{"compound": "Bi at the coincidence interface of Cu(111) with Ti(0001)", "system": "one solute atom per 0.66 nm², matched at 4:3 surface cells, rotated by 30°, Ti strained by -0.6% and -0.6%", "method": "r2SCAN", "remark": "not checked against measurements; an idealized interface, with no sites tried inside the Ti; the conductor would break within itself first", "free-surface segregation energy from a substitutional site in bulk Cu (negative if bound) (solute on the Cu fracture surface) [eV]": -2.78}
{"compound": "Y dopant at the coincident-lattice interphase boundary between Cu(111) and body-centred cubic Ta(110)", "system": "1 solute per 0.78 nm², 14:10 surface unit cell match, twist angle 10.2°, Ta strain 3.1% and -2.7%", "method": "r2SCAN", "remark": "not checked against measurements; an idealized interface, with no sites tried inside the Ta; the conductor would break within itself first", "free-surface segregation energy from a substitutional site in bulk Cu (negative if bound) (solute on the Cu fracture surface) [eV]": -1.71}